{"compound": "MoF₅(ads) → MoF₄(ads) + F(ads) on hexagonal MoSi₂(101̄1) (Si termination)", "method": "RPBE//rev-vdW-DF2", "remark": "the surface itself rearranges; it probably has a faster way to split; further bonds break past the saddle", "intrinsic activation energy of the surface step, from the adsorbed reactant [eV]": 0.10, "ETS − E(gas-phase reactant) [eV]": -0.84}
{"compound": "surface reaction SiHF₂_ads → SiHF_ads + F_ads on single-crystal Rh(211)", "method": "rev-vdW-DF2", "remark": "this method missed its lab check; only an estimate, as no saddle converged; further bonds break past the saddle", "intrinsic activation energy of the surface step, from the adsorbed reactant [eV]": 0.70}
{"compound": "splitting of molecularly adsorbed O₂ into 2 O adatoms on Al/Sc-terminated Al₃Sc(111)", "method": "optB88-vdW//rev-vdW-DF2", "remark": "the same calculation in rev-vdW-DF2 missed its lab check; it probably has a faster way to split; the top lies below the separated reactants or products", "intrinsic activation energy of the surface step, from the adsorbed reactant [eV]": -0.01, "ETS − E(gas-phase reactant) [eV]": -3.85}
{"compound": "surface reaction CH₃CH_ads → CH₃C_ads + H_ads on single-crystal Mo(111)", "method": "optB88-vdW//rev-vdW-DF2", "remark": "the same calculation in rev-vdW-DF2 missed its lab check", "intrinsic activation energy of the surface step, from the adsorbed reactant [eV]": 0.34}
{"compound": "the reaction OH* → H* + O* on Si-terminated tetragonal WSi2(112)", "method": "rev-vdW-DF2", "remark": "this method missed its lab check; the surface itself rearranges", "intrinsic activation energy of the surface step, from the adsorbed reactant [eV]": 1.43}
{"compound": "reaction CoO(tmeda)* → Co(tmeda)* + O* on Co(0001)", "system": "tmeda: tetramethylethylenediamine", "method": "rev-vdW-DF2", "remark": "this method missed its lab check", "intrinsic activation energy of the surface step, from the adsorbed reactant [eV]": 0.08}
{"compound": "the reaction Rh(CH3CH(CH2)CH3)Cl2* → RhCl2* + CH3CH(CH2)CH3* on Al/Rh-terminated RhAl(110)", "method": "rev-vdW-DF2", "remark": "this method missed its lab check", "intrinsic activation energy of the surface step, from the adsorbed reactant [eV]": 0.80}
{"compound": "surface reaction CH₃OH_ads → CH₃O_ads + H_ads on single-crystal Ru(101̄1)", "method": "optB88-vdW//rev-vdW-DF2", "remark": "the same calculation in rev-vdW-DF2 missed its lab check", "intrinsic activation energy of the surface step, from the adsorbed reactant [eV]": 0.53, "ETS − E(gas-phase reactant) [eV]": -0.32}
{"compound": "the reaction N2* → 2 N* on Al-terminated RuAl(100)", "method": "r2SCAN+rVV10//rev-vdW-DF2", "remark": "the same calculation in rev-vdW-DF2 missed its lab check", "intrinsic activation energy of the surface step, from the adsorbed reactant [eV]": 1.08, "ETS − E(gas-phase reactant) [eV]": 0.37}
{"compound": "surface reaction CH₃CH₂CH_ads → CH₃CH₂C_ads + H_ads on single-crystal Ni(111)", "method": "r2SCAN+rVV10//rev-vdW-DF2", "remark": "the same calculation in rev-vdW-DF2 missed its lab check; the saddle is mainly another motion than the bond's breaking", "intrinsic activation energy of the surface step, from the adsorbed reactant [eV]": 0.22}
{"compound": "reaction Ti(cyclo[CCHCHCHCH])* → Ti* + cyclo[CCHCHCHCH]* on Si-terminated C49-TiSi2(021) (axes a < c < b)", "method": "rev-vdW-DF2", "remark": "this method missed its lab check", "intrinsic activation energy of the surface step, from the adsorbed reactant [eV]": 2.31}
{"compound": "reaction Ti(CH3CH(CH3)OH)(CH3CH(CH3)O)3(NH2)* → Ti(CH3CH(CH3)O)3(NH2)* + CH3CH(CH3)OH* on N/Ti-terminated TiN(100)", "method": "r2SCAN+rVV10//rev-vdW-DF2", "remark": "the same calculation in rev-vdW-DF2 missed its lab check", "intrinsic activation energy of the surface step, from the adsorbed reactant [eV]": 0.75}
{"compound": "the reaction Al(CH3)3* → Al(CH3)2* + CH3* on Al-terminated θ-CuAl2(001) precovered with 1.6 acac per nm²", "system": "1.83 nm² cell, acac: acetylacetonate", "method": "r2SCAN+rVV10//rev-vdW-DF2", "remark": "the same calculation in rev-vdW-DF2 missed its lab check on clean surfaces' barriers; the surface itself rearranges", "intrinsic activation energy of the surface step, from the adsorbed reactant [eV]": 0.29}
{"compound": "surface reaction CFO_ads → CO_ads + F_ads on single-crystal Ir(211)", "method": "rev-vdW-DF2", "remark": "this method missed its lab check; the saddle is mainly another motion than the bond's breaking", "intrinsic activation energy of the surface step, from the adsorbed reactant [eV]": 0.54}
{"compound": "the reaction SiCl2N(CH3)2* → SiClN(CH3)2* + Cl* on Si-terminated ZrSi2(021) (axes c < a < b)", "method": "optB88-vdW//rev-vdW-DF2", "remark": "the same calculation in rev-vdW-DF2 missed its lab check; the barrier may be too low, as DFT didn't follow the whole path", "intrinsic activation energy of the surface step, from the adsorbed reactant [eV]": 0.36}
{"compound": "Mo(NH)(OH)Cl₂* dissociation to Mo(OH)Cl₂* + NH* on β-Mo₂N(001) (Mo/N termination)", "method": "rev-vdW-DF2", "remark": "this method missed its lab check; the program warned about an electronic state", "intrinsic activation energy of the surface step, from the adsorbed reactant [eV]": 1.40}
{"compound": "reaction CH₃O(a) → CH₃(a) + O(a) on RhSi(011) in the MnP structure with Si termination (axes b < a < c)", "method": "optB88-vdW//rev-vdW-DF2", "remark": "the same calculation in rev-vdW-DF2 missed its lab check", "intrinsic activation energy of the surface step, from the adsorbed reactant [eV]": 2.25}
{"compound": "the reaction SiCl2F2* → SiCl2F* + F* on Si-terminated Mo5Si3(110)", "method": "RPBE//rev-vdW-DF2", "remark": "the reactant is unbound in this method, so this means little", "intrinsic activation energy of the surface step, from the adsorbed reactant [eV]": 1.19}
{"compound": "SiF₂I₂(ads) → SiF₂I(ads) + I(ads) on Si-terminated NiSi₂(111)", "method": "r2SCAN+rVV10//rev-vdW-DF2", "remark": "the same calculation in rev-vdW-DF2 missed its lab check", "intrinsic activation energy of the surface step, from the adsorbed reactant [eV]": 0.33, "ETS − E(gas-phase reactant) [eV]": -0.18}
{"compound": "reaction Ta((CH3)3CN)(N(CH3)2)2(NH3)* → Ta((CH3)3CN)(N(CH3)2)(NH3)* + N(CH3)2* on N-terminated ε-TaN(10-11)", "method": "optB88-vdW//rev-vdW-DF2", "remark": "the same calculation in rev-vdW-DF2 missed its lab check; the barrier may be too low, as DFT didn't follow the whole path", "intrinsic activation energy of the surface step, from the adsorbed reactant [eV]": 0.64}
{"compound": "reaction CN* → C* + N* on Al/Ni-terminated NiAl(110) precovered with 10.7 O per nm²", "system": "in-plane cell area 0.94 nm²", "method": "RPBE//rev-vdW-DF2", "remark": "the surface itself rearranges", "intrinsic activation energy of the surface step, from the adsorbed reactant [eV]": 2.34, "activation energy of the reverse reaction from the separately adsorbed products [eV]": 2.12, "ETS(covered) − ETS(clean), both relative to the gas phase [eV]": 0.60}
{"compound": "AlH(CH₃)₂Cl* → AlH(CH₃)Cl* + CH₃* on Al-terminated γ-TiAl(110)", "method": "RPBE//rev-vdW-DF2", "remark": "a bond is so stretched that an adsorbate may be little more than its pieces; a lower path, on which other bonds change too, may exist; further bonds break past the saddle", "intrinsic activation energy of the surface step, from the adsorbed reactant [eV]": 0.30}
{"compound": "the reaction TaI3* → TaI2* + I* on Si-terminated TaSi2(10-12)", "method": "r2SCAN+rVV10//rev-vdW-DF2", "remark": "the same calculation in rev-vdW-DF2 missed its lab check; the surface itself rearranges", "intrinsic activation energy of the surface step, from the adsorbed reactant [eV]": 0.31}
{"compound": "reaction Co(CH2CHCH2)* → Co* + CH2CHCH2* on Si-terminated CoSi2(111) precovered with 16.1 Si per nm²", "system": "in-plane cell area 1.12 nm²", "method": "rev-vdW-DF2", "remark": "this method missed its lab check on clean surfaces' barriers", "intrinsic activation energy of the surface step, from the adsorbed reactant [eV]": 0.89, "activation energy of the reverse reaction from the separately adsorbed products [eV]": 0.61, "ETS(covered) − ETS(clean), both relative to the gas phase [eV]": 0.43}
{"compound": "CH₃CH(CH₃)O loss from AlH₂(CH₃CH(CH₃)O)* to give AlH₂* + CH₃CH(CH₃)O* on Al₃Ti(110) (Al-terminated)", "method": "RPBE//rev-vdW-DF2", "intrinsic activation energy of the surface step, from the adsorbed reactant [eV]": 0.53, "ETS − E(gas-phase reactant) [eV]": -1.04}
{"compound": "CH₃Br(ads) → CH₃(ads) + Br(ads) on Si-terminated Mo₃Si(110)", "method": "r2SCAN+rVV10//rev-vdW-DF2", "remark": "the same calculation in rev-vdW-DF2 missed its lab check", "intrinsic activation energy of the surface step, from the adsorbed reactant [eV]": 1.10, "ETS − E(gas-phase reactant) [eV]": 0.46}
{"compound": "reaction Ir(acac)* → Ir* + acac* on Al/Ir-terminated IrAl(110)", "system": "acac: acetylacetonate", "method": "optB88-vdW//rev-vdW-DF2", "remark": "the same calculation in rev-vdW-DF2 missed its lab check; the saddle is mainly another motion than the bond's breaking", "intrinsic activation energy of the surface step, from the adsorbed reactant [eV]": 1.03}